Task: estimate the transition-state theory on r2SCAN+rVV10 (no better than guessing on published processes) result for the initial uptake of HfCl4 after the inhibitor trimethoxy(phenyl)silane (100 Pa; a full layer wherever it stays) on bare W(110) as against amorphous SiO<sub>2</sub> with 4.1 × 10¹⁴ OH/cm² (P<sub>prec</sub> = 10 Pa) (remark: this method missed its lab check on sticking probabilities; first steps on ideal surfaces, not a film's selectivity; one patch of a glass that a learned potential made; the slab has a lower form; this approach missed its lab check on selectivity; uptake on W(110) may be too high).
Answer: log10 of the uptake rate ratio of W(110) to SiO<sub>2</sub> at 150 °C 0.0, log10 of the uptake rate ratio of W(110) to SiO<sub>2</sub> at 250 °C 0.0 and log10 of the uptake rate ratio of W(110) to SiO<sub>2</sub> at 350 °C 0.0